First-principles data

formula & case & method & remark & average energy of the spin-majority Ta d-derived level within the conduction band, referenced to the valence-band maximum [eV] & lower band edge of the majority-channel Ta d resonance in the conduction band with respect to the VBM [eV] & top of the majority-spin Ta d level in the conduction band above the valence band edge [eV] & occupancy of the Ta d level in the conduction band, majority spin [%] & fraction on Ta of the Ta d level in the majority-spin conduction band [%] \\
\hline
HfS2 (P-3m1) with 4.17% of the Hf sites occupied by Ta (6.2×10²⁰ cm⁻³) & bulk layered crystal, periodic array of neutral dopants, at the undoped r2SCAN+rVV10 lattice, site symmetry -3m, no spin-orbit coupling & TASK on r2SCAN+rVV10 geometries & not checked against measurements; another form is close in energy, and other methods may prefer it & 1.98 & 1.81 & 2.04 & 0.0 & 41 \\